Pt₂Pd₃Ge₂Sn₃ (space group P3m1) (at a pressure of 6 GPa) was studied in SCAN, where its electronic density of states near the Fermi level (within about 0.2 eV) equals 0.436 states/eV per atom.

BaCu3O4 (space group Cmmm) (+1% biaxial strain in the (001) plane) was studied in r2SCAN+D3(BJ), where its electronic density of states near the Fermi level (within about 0.2 eV) equals 0.385 states/eV per atom.

NiCoGe₂ (space group P2₁) was studied in r²SCAN, where its electronic density of states near the Fermi level (within about 0.2 eV) equals 0.467 states/eV per atom.

CoB (cobalt monoboride) (space group Pnma) (-2.4% [010] uniaxial strain) was studied in PBE (remark: doubtful), where its electronic density of states near the Fermi level (within about 0.2 eV) equals 0.272 states/eV per atom.

GaW₃N (space group Pm3̄m) (-3.6% [001] uniaxial strain) was studied in PBEsol, where its electronic density of states near the Fermi level (within about 0.2 eV) equals 0.444 states/eV per atom, its energy relative to the unstrained structure equals 31.93 meV atom⁻¹ and its tension-positive uniaxial stress equals -21.65 GPa.

Within PBE, Hg₃AsBi (space group Cmme) (cell parameters taken from Cd₃AsBi) is found to have an electronic density of states near the Fermi level (within about 0.2 eV) of 0.506 states/eV per atom.

HfWSSe₃ (space group P3m1) was studied in r²SCAN, where its electronic density of states near the Fermi level (within about 0.2 eV) equals 0.121 states/eV per atom.

Zn₂AuHf₃ (space group P3̄m1) (+3% [0001] uniaxial strain) was studied in PBEsol, where its electronic density of states near the Fermi level (within about 0.2 eV) equals 0.884 states/eV per atom, its energy relative to the unstrained structure equals 5.200 meV atom⁻¹ and its tension-positive uniaxial stress equals 3.176 GPa.

Within PBE, Ni₄PdMn₃ (space group Cmmm) (remark: doubtful) is found to have an electronic density of states near the Fermi level (within about 0.2 eV) of 0.762 states/eV per atom and a spin polarisation near the Fermi level of 13.03 %.

Within r²SCAN, Nb6PtAu (space group Pm-3) (-2.4% biaxial strain in the (001) plane, other dimensions held) is found to have an electronic density of states near the Fermi level (within about 0.2 eV) of 1.106 states/eV per atom, an energy relative to the unstrained structure of 35.38 meV atom⁻¹ and a half-trace of the in-plane stress tensor (compression negative) of -13.80 GPa.

PdTaGe (space group P4/nmm) was studied in PBEsol, where its electronic density of states near the Fermi level (within about 0.2 eV) equals 0.639 states/eV per atom.

In₄CN₃ (space group Pm3̄m) was studied in PBEsol, where its electronic density of states near the Fermi level (within about 0.2 eV) equals 0.328 states/eV per atom, its arithmetic mean of the Voigt and Reuss shear moduli equals 93.24 GPa, its VRH Young's modulus equals 236.0 GPa, its c11 equals 277.3 GPa, its c12 equals 113.2 GPa and its c44 equals 101.6 GPa.

Within SCAN, WReS₂Se₂ (space group P3m1) (at a pressure of 3 GPa) is found to have an electronic density of states near the Fermi level (within about 0.2 eV) of 0.410 states/eV per atom.

ZrGeSi (space group F222) was studied in PBEsol, where its electronic density of states near the Fermi level (within about 0.2 eV) equals 0.335 states/eV per atom.

Within LDA, BiNbSrNaO₆ (space group F4̄3m) (cell parameters taken from NaBaNbBiO₆) is found to have an electronic density of states near the Fermi level (within about 0.2 eV) of 0.180 states/eV per atom.

CuSbSe₂ (copper antimony diselenide) (space group R3̄m) was studied in PBE, where its electronic density of states near the Fermi level (within about 0.2 eV) equals 0.237 states/eV per atom and its Fermi velocity averaged over the Fermi surface equals 6.288 10⁵ m/s.

TiY₃O₆ (space group P6̄2m) (biaxial ε_∥ = -1%, (0001) plane) was studied in r²SCAN, where its electronic density of states near the Fermi level (within about 0.2 eV) equals 0.408 states/eV per atom, its spin polarisation near the Fermi level equals 84.80 %, its largest on-site spin moment equals 0.677 Bohr magnetons, its energy relative to the unstrained structure equals 2.199 meV atom⁻¹ and its half-trace of the in-plane stress tensor (compression negative) equals -1.731 GPa.

CuDyCs₂Cl₆ (space group Fm3̄m) was studied in LDA, where its electronic density of states near the Fermi level (within about 0.2 eV) equals 1.800 states/eV per atom, its spin polarisation near the Fermi level equals -99.91 % and its largest on-site spin moment equals 4.726 Bohr magnetons.

Within SCAN, ordered NiSi₀.₂₅Ge₀.₇₅ (space group Pm) (at a pressure of 6 GPa) is found to have an electronic density of states near the Fermi level (within about 0.2 eV) of 0.262 states/eV per atom.

Sb₃N₅ (space group Imm2) was studied in LDA (remark: doubtful: it relaxed to a cell whose proportions differ from the given one's by over 8%), where its electronic density of states near the Fermi level (within about 0.2 eV) equals 0.165 states/eV per atom.

NbTa₂Si₆ (space group C222) was studied in PBE, where its electronic density of states near the Fermi level (within about 0.2 eV) equals 0.346 states/eV per atom.

ordered Ta₀.₂Nb₀.₈N (space group P6̄m2) (biaxial ε_∥ = -2.4%, (112̄0) plane) was studied in PBEsol, where its electronic density of states near the Fermi level (within about 0.2 eV) equals 0.099 states/eV per atom, its energy relative to the unstrained structure equals 30.30 meV atom⁻¹ and its half-trace of the in-plane stress tensor (compression negative) equals -19.16 GPa.

ordered Zr₀.₅Ti₀.₅GeSi (space group F222) was studied in rSCAN, where its electronic density of states near the Fermi level (within about 0.2 eV) equals 0.336 states/eV per atom.

Within PBEsol, TiVCN (space group P4/mmm) is found to have an electronic density of states near the Fermi level (within about 0.2 eV) of 0.510 states/eV per atom and a Fermi velocity averaged over the Fermi surface of 5.060 10⁵ m/s.

Within revPBE, a 2D sheet of ReMoNb₂SeS₇ is found to have an electronic density of states near the Fermi level (within about 0.2 eV) of 0.323 states/eV per atom.

Sn₂CuAu (space group P3̄m1) was studied in r2SCAN+SOC, where its electronic density of states near the Fermi level (within about 0.2 eV) equals 0.303 states/eV per atom and its Fermi velocity averaged over the Fermi surface equals 11.64 10⁵ m/s.

AgCo (space group P2/m) (cell parameters taken from CoCu) was studied in PBEsol, where its electronic density of states near the Fermi level (within about 0.2 eV) equals 0.930 states/eV per atom, its spin polarisation near the Fermi level equals -69.48 % and its largest on-site spin moment equals 1.448 Bohr magnetons.

Within SCAN, MoTi₂ZrN₄ (space group R3m) (at a pressure of 1.5 GPa) is found to have an electronic density of states near the Fermi level (within about 0.2 eV) of 0.442 states/eV per atom.

211 MAX phase AlZr₂C (under uniaxial strain of +1% in the [0001] direction, other dimensions fixed) was studied in WC, where its electronic density of states near the Fermi level (within about 0.2 eV) equals 0.344 states/eV per atom.

ReVS₄ (space group P6̄m2) (biaxial ε_∥ = -1.5%, (0001) plane) was studied in PBE+D3(BJ), where its electronic density of states near the Fermi level (within about 0.2 eV) equals 0.800 states/eV per atom, its energy relative to the unstrained structure equals 3.558 meV atom⁻¹ and its half-trace of the in-plane stress tensor (compression negative) equals -2.709 GPa.

Within LDA, ordered Sn₀.₂₅Ge₀.₇₅ (space group P4̄m2) (biaxial ε_∥ = -1%, (100) plane) is found to have an electronic density of states near the Fermi level (within about 0.2 eV) of 0.031 states/eV per atom, an energy relative to the unstrained structure of 2.074 meV atom⁻¹ and a half-trace of the in-plane stress tensor (compression negative) of -1.389 GPa.

Within PBEsol, Ni3Cu3Sn2 (space group R-3m) is found to have an electronic density of states near the Fermi level (within about 0.2 eV) of 0.460 states/eV per atom.